Computed values

A neutral In vacancy defect (site 2 of 3) in ordered Sc₀.₂₅In₀.₃₇₅Ga₀.₃₇₅N [Cm] (32-atom cell) was studied in optPBE-vdW, where its net spin magnetization integrated over the cell equals 3.001 μ_B and its maximum local spin moment equals 0.540 μ_B.
Within r2SCAN+D3(BJ)-ATM, an O dopant on a F site (next to 8 F, 1 La, 1 Na and 2 Sr) in LaSrNaF₆ [P3] (8.33% O) is found to have a net spin magnetization integrated over the cell of 1 μ_B and a maximum local spin moment of 0.908 μ_B.
Within DFT (r2SCAN), a Fe dopant on a Cu site in WCuO₃F₂ [P2₁/m] (1 in 4) is found to have a net spin magnetization integrated over the cell of 7 μ_B and a maximum local spin moment of 4.001 μ_B.
Sn substituting for Fe in LiFeW2O8 [C2/c] (1 in 4) was studied in vdW-DF2 (remark: not the ground state), where its net spin magnetization integrated over the cell equals 14 μ_B and its maximum local spin moment equals 3.835 μ_B.
Within DFT (PBEsol), a neutral O vacancy defect in MnGa₂O₄ (manganese gallium oxide) [I4̄] (35-atom cell) is found to have a net spin magnetization integrated over the cell of 25 μ_B and a maximum local spin moment of 4.110 μ_B.
Al₅In₂GeSb₆ [P1] (close pair) was studied in vdW-DF2 (remark: doubtful), where its net spin magnetization integrated over the cell equals 0.223 μ_B and its maximum local spin moment equals 0.041 μ_B.
Mn substituting for Zn (site 1 of 2) in CdHg2Zn2Se5 [Cm] (1 in 6) was studied in r2SCAN+rVV10, where its net spin magnetization integrated over the cell equals 5 μ_B and its maximum local spin moment equals 4.440 μ_B.
Within DFT (r2SCAN), neutral interstitial Ni in CdNiF₆ [R3̄] (32-atom cell) is found to have a net spin magnetization integrated over the cell of 4.001 μ_B and a maximum local spin moment of 1.677 μ_B.
Within SCAN+rVV10, a neutral As vacancy defect (next to 4 In) in ordered In₀.₇₅Al₀.₂₅P₀.₅As₀.₅ [P3m1] (32-atom cell) (remark: doubtful: the moment doesn't fit the electron count, so bands are partly filled on this k-mesh) is found to have a net spin magnetization integrated over the cell of 0.725 μ_B and a maximum local spin moment of 0.075 μ_B.
Within SCAN+rVV10, Nb substituting for Mg in MgBi2O6 [P42/mnm] (1 in 4) (remark: doubtful) is found to have a net spin magnetization integrated over the cell of 0.044 μ_B and a maximum local spin moment of 0.006 μ_B.
A P dopant on an O site (site 1 of 5) in BaV₂O₆ (barium metavanadate) [C222] (1 in 18) was studied in vdW-DF2, where its net spin magnetization integrated over the cell equals 1 μ_B and its maximum local spin moment equals 0.360 μ_B.
Within DFT (r2SCAN), P substituting for Se (site 2 of 3) in Cd7Se6Te [I-4m2] (1 in 12) (remark: doubtful) is found to have a net spin magnetization integrated over the cell of 0.408 μ_B and a maximum local spin moment of 0.162 μ_B.
N substituting for O (2-fold site) in CaP2O4H4 [C2/c] (1 in 16) was studied in rVV10, where its net spin magnetization integrated over the cell equals 1 μ_B and its maximum local spin moment equals 0.522 μ_B.
Within r2SCAN+rVV10, a neutral Cd vacancy defect in CdKCO₃F [P6̄c2] (42-atom cell) (remark: doubtful: the moment doesn't fit the electron count, so bands are partly filled on this k-mesh) is found to have a net spin magnetization integrated over the cell of 1.368 μ_B and a maximum local spin moment of 0.142 μ_B.
A Bi dopant on a Pb site (site 7 of 9) in Pb₅Ge₃O₁₁ (PGO) [P3] (1 in 15) was studied in WC (remark: doubtful), where its net spin magnetization integrated over the cell equals 0.498 μ_B and its maximum local spin moment equals 0.011 μ_B.
Within DFT (PBEsol), a neutral O vacancy defect (site 4 of 4) in Dion–Jacobson layered perovskite Nb₃Ba₂CsO₁₀ (32-atom cell) (remark: doubtful: the moment doesn't fit the electron count, so bands are partly filled on this k-mesh) is found to have a net spin magnetization integrated over the cell of 1.125 μ_B and a maximum local spin moment of 0.125 μ_B.